r2SCAN+U predicts that LiMnPd2O6 (space group C2/m) (remark: the magnetic order is undecided) has a magnetic moment of 0.40 μB/atom.
r²SCAN gives orthorhombic B8 Ce1 Mg1 Os2 (space group Amm2, No. 38) a magnetic moment of 0.00 μB/atom.
GGA-PBE gives cubic O4 Si1 V2 (space group Fd-3m, No. 227) a density of 4.62 g/cm³, an energy above competing phases of 163 meV/atom and a cohesive energy of 6.14 eV/atom.
r2SCAN+rVV10 predicts that monoclinic Bi1 Mn3 Na3 P2 (space group C2/m, No. 12) has an energy above competing phases of 30 meV/atom.
HSE gives AgBiOI2 (space group P4/nmm) a calculated band gap of 1.30 eV.
r²SCAN predicts that monoclinic B2 Cd1 O5 Zn1 (space group Pc, No. 7) has a density of 4.92 g/cm³, an energy above competing phases of 53 meV/atom and a cohesive energy of 5.32 eV/atom.
As measured, Li3N (P6/mmm) has a formation enthalpy of -0.42735 eV/atom (298 K, solution calorimetry). HSE predicts that β-lithium nitride has a formation energy of -0.37 eV/atom.
HSE predicts that triclinic Hf3 O13 Ta2 Zn2 (space group P-1, No. 2) has a formation energy of -2.88 eV/atom.
r2SCAN+rVV10 gives tetragonal Bi2 Cl1 Nd1 O4 (space group P4/mmm, No. 123) a density of 8.00 g/cm³ and an energy above competing phases of -65 meV/atom.
r²SCAN predicts that monoclinic C4 Cd1 Cu2 N4 (space group C2/m, No. 12) has a calculated least direct gap of 2.60 eV.
r2SCAN+rVV10 predicts that cubic Cs2 S3 Se2 Sn2 (space group P-43m, No. 215) has a magnetic moment of 0.00 μB/atom.
r²SCAN predicts that tetragonal Li2 Lu1 O4 Y1 (space group I-4m2, No. 119) has a calculated least direct gap of 4.74 eV.